LaEuGe2O7 (No. 5) | DFT (r2SCAN) | site moments (Eu) 5.93 μB
BaCuSbSe3 (P21/m) | r2SCAN+rVV10 shifted to the HSE06 gap | calculated onset above band gap 0.60 eV | onset of direct absorption at 10 per μm 2.54 eV | direct absorption at 589 nm 1.7 per μm | efficiency of an ideal solar cell 0.5 μm thick by direct absorption 19.8 %